PtRh<sub>2</sub>NiSc<sub>4</sub> (R-3m)
functional: DFT (r2SCAN)
Sc 3d PDOS per atom integrated over occupied states: 1.8
band center ε_3d − E<sub>F</sub> of occupied Sc states: -2.64 eV
Ni 3d PDOS per atom integrated over occupied states: 8.9
band center ε_3d − E<sub>F</sub> of occupied Ni states: -2.13 eV
Rh 4d PDOS per atom integrated over occupied states: 8.4
band center ε_4d − E<sub>F</sub> of occupied Rh states: -2.84 eV

Mo<sub>2</sub>NdTlO<sub>8</sub> (P4/nnc)
functional: DFT (r2SCAN)
Tl 6s PDOS per atom integrated over occupied states: 1.9
centre of gravity of the occupied Tl 6s states with respect to the top of the valence band: -2.40 eV
Tl 6p PDOS per atom integrated over occupied states: 0.4
centre of gravity of the occupied Tl 6p states with respect to the top of the valence band: -2.57 eV
Nd 5d PDOS per atom integrated over occupied states: 1.1
centre of gravity of the occupied Nd 5d states with respect to the top of the valence band: -3.03 eV